DFT results

We ran PET-OMat-S (machine-learned potential) on a (101)-oriented surface of tetragonal Cu₄Ta₅Ge₄ in I4/m, No. 87 (10.3 Å thick layer) and found that its surface energy is 1.91 J/m².